{"compound": "interstitial carbon close to the interface of SiO2 with the (1-100) face of 4H-SiC", "system": "5.7 Å into the amorphous SiO2 from interface 1, bonded to 1 O + 1 Si at charge +2, bonded to 1 O + 2 Si at charge -2", "method": "HISS", "remark": "one site in one model; a metastable level in HSE06; includes a wider rearrangement of the stack; its depth differs with its charge; the same calculation in HSE06 missed its lab check", "thermodynamic transition level ε(+2/+1) relative to the 4H-SiC valence band maximum [eV]": 0.56}